DFT results

* diamond cubic Si [Fd$\bar{3}$m], $\mathrm{Mn_{Si}}$, spin magnetic moments of 2 and 3 μB in charge states +1 and 0, respectively: DD-r²SCAN (remark: may be a broken-symmetry spin state; such values missed their lab check) vertical emission energy if radiative (electron capture at charge +1) 0.78 eV, vertical photoionization energy (electron release from charge 0) 0.98 eV, vertical emission energy if radiative (hole capture at charge 0) 0.17 eV, vertical photoionization energy (hole release from charge +1) 0.37 eV